Calculated properties

Task: estimate the ωB97M-V//r²SCAN+rVV10 result for Ta(NMe2)5 adsorbed on α-cristobalite SiO2(101) with 4.9 single silanols per nm² (adsorbed without dissociation, 0.61/nm²) (remark: the same calculation in r2SCAN+rVV10 missed its lab check; at best metastable, as a reacted form is lower in r2SCAN+rVV10).
Answer: adsorption energy (negative if bound) -0.95 eV